DFT results

Formula & Symmetry & Functional & Bulk modulus [GPa] \\
\hline
Sr$_{2}$CaSbBrCl$_{2}$ & P4/mmm, #123 & PBEsol & 31 \\
Zn$_{2}$Hg$_{2}$SeTe$_{3}$ & P3m1, #156 & PBEsol & 47 \\
LaThSe$_{4}$Cl$_{4}$ & C2, #5 & rVV10 & 24 \\
K$_{2}$H$_{2}$S & C2/c, #15 & MACE-MPA-0 (machine-learned potential) & 21 \\
SrZnInAl$_{2}$ & Imm2, #44 & PET-OMAD-S (machine-learned potential) & 52 \\
TiCu5 & Cmmm & SevenNet-l3i5 (machine-learned potential) & 135 \\
LaAlB$_{2}$O$_{6}$ & R-3, #148 & SevenNet-0 (machine-learned potential) & 142 \\
Nb$_{8}$Cu$_{3}$Ag & I4mm, #107 & PBEsol & 178 \\